Computed values

ZnBe₂S₃ [No. 144] was studied in r2SCAN, averaged at 300 K, over all directions, where its direction-averaged hole mass equals 1.06 mₑ.